{"compound": "Sc6OsBi2", "space_group": "P-62m", "method": "phonons alone in r2SCAN, at 300 K", "electronic mean free path ℓ at room temperature calculated with r²SCAN [nm]": 1.3}
{"compound": "NbV2O7", "space_group": "Pa-3", "method": "r2SCAN meta-GGA", "remark": "the magnetic order is undecided", "net spin moment [μB/atom]": 0.08}
{"compound": "MgGa2SnN4", "space_group": "I-42m", "method": "r2SCAN meta-GGA", "highest principal lattice thermal conductivity (LTC) at room temperature from an r2SCAN phonon BTE calculation [W/(m·K)]": 69.81}
{"compound": "Y3AlSe6", "space_group": "Cmc21", "method": "r2SCAN meta-GGA", "heat of formation [eV/atom]": -1.89}